monoclinic ZrO2, point defect Te_O, O sublattice position coordinated by 4 Zr atoms, mean separation 2.21 Å, total spin magnetization 0 μB (charge state +6), 1 μB (charge state +5) / DD-r²SCAN + one-dimensional multiphonon theory with HSE06 coupling (remark: it has rearranged away from the named sites; one charge is never the lowest (negative U); an unsure charge correction; one vibration describes it poorly; the host also self-traps holes; the repulsion is overstated; such values missed their lab check badly, and real capture can be far faster) / hole-capture cross section of the +5 charge state at 300 K, direct multiphonon process 3.5e-23 cm²
wurtzite-structure AlN with an overall cation-site B fraction of 8.33% and the dopants filling adjacent cation layers along c in turn, Al44B4N48 supercell, zero stress, monodomain / LDA (remark: not checked against measurements) / piezoelectric stress coefficient e33 1.66 C m⁻² / piezoelectric stress coefficient e31 -0.60 C m⁻² / piezoelectric stress coefficient e15 -0.32 C m⁻² / effective thin-film piezoelectric coefficient e31,f -1.11 C m⁻²
the gas-phase reaction WCl5 + SiH(OSiH3)3 → W(Si(OSiH3)3)Cl4 + HCl, second reactant: a molecular model of a hydride; surface modeled: silica / ωB97M-V//ωB97X-D3(BJ) (remark: not checked against measurements; the new group bends back onto the metal, which a surface may not allow; strong spin-orbit coupling is left out) / heat of reaction ΔH at 298 K 53.1 kJ mol⁻¹ / molar Gibbs energy change on reaction at 100 °C and a pressure of 1 bar 67.9 kJ mol⁻¹ / molar Gibbs energy change on reaction at 200 °C and a pressure of 1 bar 71.0 kJ mol⁻¹ / molar Gibbs energy change on reaction at 300 °C and a pressure of 1 bar 73.8 kJ mol⁻¹ / molar Gibbs energy change on reaction at 400 °C and a pressure of 1 bar 76.3 kJ mol⁻¹
one Zr atom on free-standing graphene with a divacancy whose 4 rim atoms each carry one H, where it lands, in a periodic sheet of 74 atoms / r²SCAN+rVV10 / Φ (atom side) 3.64 eV
tetragonal (P42/nmc) HfO2 co-doped with 6.25 at.% Lu and 6.25 at.% Ta (cation basis), stress-free, Hf28Lu2Ta2O64 SQS supercell, one configuration / PBEsol (remark: not checked against measurements; the tetragonal cell is distorted, and is tetragonal only on average) / average high-frequency dielectric constant ε∞ 5.18
sandwich of non-crystalline HfO2 between TiN(001) slabs (oxygen content raised by 5.2 atoms per nm²), N atom (bonded to 6 Ti at 2.08 to 2.16 Å; 3.0 Å from the defect's centre; 2.2 Å into the electrode from the electrode's outer plane) at an N vacancy (4.3 Å into the electrode from the electrode's outer plane) in a stack / r2SCAN (remark: one small model of the interface; the stack has a lower, rebuilt form; includes a wider rearrangement of the stack) / ground-state Bader charge of N -1.84 e
Cu(111) (clean surface), tetrakis(dimethylamido)hafnium adsorbed on a full inhibitor layer of CF3COOH (bound by CF3COOH → C2O2F3* + ½ H2; 6.1 per nm²), less one molecule per cell,, supercell area of 1.48 nm² / rev-vdW-DF2//r²SCAN+rVV10 (remark: not checked against measurements) / E_ads of the molecule (negative = bound) -0.80 eV
amorphous phase of In-Ga-Zn-O with 1:4:1 cation stoichiometry, O atom (bonded to 1 In and 2 Ga; 2.69 Å from the defect) at an O vacancy holding two H (charge 0; as two H on metals; the missing O was bonded to 3 Ga; nearest metals Ga at 1.8 Å, Ga at 2.0 Å, Ga at 2.4 Å, Ga at 2.8 Å and Zn at 3.2 Å) / r2SCAN (remark: such values missed their lab check; a learned potential made the glass) / ¹⁷O quadrupolar coupling constant C_Q 5.87 MHz / ηQ 0.51
(111)-oriented CdF2 surface, reaction Cd* + 2 F* + 2 Al(CH3)3(g) → Cd vacancy + Cd(CH3)2(g) + 2 AlF(CH3)2(g) at a top Cd atom (originally bonded to 7 F), cell area 1.50 nm² / rev-vdW-DF2//r²SCAN+rVV10 (remark: r2SCAN+rVV10 missed its lab check on which materials etch) / overall energy of reaction per atom etched 0.94 eV
Ru(cyclo[CCHCHCHCH])Cp adsorbed on Al-terminated RuAl(100) / r²SCAN+rVV10//rev-vdW-DF2 (remark: the same calculation in rev-vdW-DF2 missed its lab check) / formation energy E_f with respect to solid ruthenium and gaseous CH4 and H2 11.68 eV
C (space group Fd-3m, no. 227), substitutional Sn on the C site at a perfect 60° dislocation, Burgers vector 1/2⟨110⟩, line along ⟨110⟩, glide plane (111), core structure: glide set, with a 5/7 ring and its core atoms paired along the line, one defect per 10.1 Å of line / HSE06 on r²SCAN geometries (remark: the same calculation in r2SCAN missed its lab check in Si) / binding energy to the dislocation in charge state 0 (positive = attractive) 7.76 eV
hydroxylated anatase TiO2(001) surface (4.7 terminal OH/nm²), Si atom (bonded to N and 3 C) of intact adsorbed SiMe3(NMe2), 0.78 nm⁻² coverage / r²SCAN on r²SCAN+rVV10 geometries (remark: the real surface's full reconstruction is left out; at best metastable, as a reacted form is lower) / ground-state Bader charge of Si 2.84 e / q_Bader(Si) with the core hole (hole charge included) 2.05 e / number of electrons gained by the adsorbate on core-hole formation from Bader analysis, which overestimates the charge transfer 0.13